- Co3Cu5 (R-3m), (11-20) surface plane, film thickness 3.7 Å: MACE-MPA-0 (machine-learned potential) specific surface energy 1.88 J/m^2